DFT results

Within r2SCAN+rVV10, a (010) slab of NiO4F2 [Pca21] (terminated by half a plane of O over O, F, Ni, O, OF, OF, O, Ni, F, O, 2 O and O, from the bulk band edges) is found to have an ionization potential (IP) of 7.17 eV.